Computed values

compound	space group	theory	result
triclinic C13H6CrO5	P-1	r2SCAN+rVV10	m*_DOS (electrons) 5.2 mₑ; effective conduction band density of states (300 K) 2.9e+20 cm^-3; energy difference between the first and second conduction bands 0.16 eV; effective mass of holes 47 mₑ; m_dh* 23 mₑ; effective density of states in the valence band at 300 K 2.8e+21 cm^-3
monoclinic Ti3ZnC	C2/m	DFT (r2SCAN)	number of electrons in occupied 3d states per Ti atom 2.9; normalized first moment of the occupied Ti 3d projected density of states about E_F -1.65 eV; number of electrons in occupied 3d states per Zn atom 9.9; normalized first moment of the occupied Zn 3d projected density of states about E_F -7.09 eV; number of electrons in occupied 2p states per C atom 3.4; normalized first moment of the occupied C 2p projected density of states about E_F -3.44 eV
monoclinic InAlCrF6	C2	r2SCAN+U	∂E_g/∂p -11.1 meV/GPa; theoretical dE_g/d ln V 0.35 eV; theoretical slope of the minimum direct gap vs. ln(V/V_0) 0.43 eV; logarithmic volume derivative of the magnetic moment 0.01; bulk modulus (K) 31.8 GPa
K6Mn3Br14	P3	hybrid DFT (HSE06)	theoretical E_g 0.7 eV